Computed values

1. incoming O atom adsorbed on Mo(110) with 5.3 C per nm² already on the surface, surface cell area 1.12 nm²: r²SCAN+rVV10//rev-vdW-DF2 (remark: the same calculation in rev-vdW-DF2 missed its lab check on clean surfaces; the surface itself rearranges; the layer rearranges into a lower form than its reference) reaction energy of formation from gaseous H₂O and gaseous H₂ -2.17 eV, ΔE_ads relative to the clean surface (positive = weaker adsorption) -0.26 eV
2. hydroxylated monoclinic ZrO2(-111), with 4.5 bridging OH per nm², reaction O-H* + Hf(MeCp)2Me2 → O-Hf(MeCp)2Me* + CH4 (Hf(MeCp)2Me2 = dimethylbis(methylcyclopentadienyl)hafnium), 1.33 nm² cell: optB88-vdW//r²SCAN+rVV10 (remark: r2SCAN+rVV10 missed its lab check on barriers; a lower path may exist) activation barrier from the adsorbed state 0.50 eV, transition-state energy relative to the separated reactants -0.70 eV